Experimentally, RbI (Fm-3m) has an electron affinity of 1.1 eV. HSE06 hybrid DFT gives CsCl-type rubidium iodide(110) (18.5 Å film) an electron affinity χ of 1.41 eV.
DFT-LDA predicts that a sheet of Hf2ZrSe4Te2 (space group C2/m) (2 layers) has a work function Φ of 5.24 eV.
revPBE predicts that RhPbBi(010) (space group Ima2, orthorhombic) (6.7 Å film) (remark: doubtful: it includes the strain energy of another functional's geometry) has a surface energy per unit area of 0.26 J/m2.
DFT (PBEsol) gives MgScGaO4 (space group R3m) a lowest optical phonon frequency at Γ (imaginary shown as negative) of 119.3 cm⁻¹, an average high-frequency dielectric constant of 3.984, a long-wavelength refractive index n_∞ averaged over polarisation directions of 1.996 and a n_e − n_o of -0.079.
DFT-LDA gives a Re dopant on a Mo site (next to 4 Mo and 4 W) in ordered W0.625Mo0.375 (space group C2/m, monoclinic) (16.7% Re) a density of states within about 0.4 eV of the Fermi energy of 0.569 states/eV per atom.
r2SCAN meta-GGA gives a N dopant on an O site (next to 2 Ta) in K2TaSbO6 (space group P4/mmm, tetragonal) (8.33% N) a lattice parameter a of 4.013 angstrom, a unit cell dimension c of 7.919 angstrom, a mean dopant–neighbour distance over the 2 closest atoms of 2.038 angstrom and a per-atom volume change ΔV/V_0 of 1.486 %.
MACE-MPA-0+D3(BJ) (machine-learned potential) predicts that ordered Si0.5Ge0.5O2 (space group P63mc, hexagonal) (remark: doubtful: the cell and its end members may not have kept one structure) has an energy relative to the composition-weighted average of SiO2 and GeO2 in their P63/mmc forms of 3.684 meV per atom.
PET-OMat-S (machine-learned potential) gives Ba2ZnPBi (space group Ima2, orthorhombic) a frequency of the highest optical mode at Γ in the computed cell of 220.0 cm⁻¹.